Hg3Ga2O6 (space group R-3c)
functional: TASK
mean electron mass: 0.66 electron masses

GaAl3B2N6 (space group P3m1), at 2.5 GPa
functional: PBEsol
remark: doubtful
mean electron mass: 0.70 electron masses

Sr3Mg2Ag2As4 (space group P-3m1)
functional: r2SCAN
mean electron mass: 0.06 electron masses

Ta3N5 (space group Cmcm)
functional: PBEsol
mean electron mass: 0.39 electron masses